r2SCAN+rVV10 run on a shorted capacitor of wurtzite AlN (0001) between Pt(111) electrodes, 8 cation planes thick, fcc Pt strained to fit the film, single domain, with 1/3 F added for each outermost cation at its top interface, polarized toward the top interface, planes counted from the interface that the polarization points away from (remark: not checked against measurements; an electrode reconstructed) finished: out-of-plane polar off-centering of cations relative to anions in cation plane 7 = 0.56 Å, out-of-plane polar off-centering of cations relative to anions in cation plane 8 = 0.39 Å
r2SCAN+rVV10 run on MFM capacitor at 0 V (ferroelectric: tetragonal P4mm PbZr0.5Ti0.5O3 (001), both electrodes: Rh (001)), 17 cation planes thick, ending in PbO, ordered alloy, fcc Rh strained to fit the film, single domain, planes counted from the interface that the polarization points away from (remark: not checked against measurements; the electrode is strained by up to 6.0%; an interface reacted) finished: out-of-plane polar off-centering of cations relative to anions in cation plane 7 = 0.49 Å, out-of-plane polar off-centering of cations relative to anions in cation plane 8 = 0.36 Å, out-of-plane polar off-centering of cations relative to anions in cation plane 9 = 0.49 Å, out-of-plane polar off-centering of cations relative to anions in cation plane 10 = 0.36 Å, out-of-plane polar off-centering of cations relative to anions in cation plane 11 = 0.49 Å, out-of-plane polar off-centering of cations relative to anions in cation plane 12 = 0.36 Å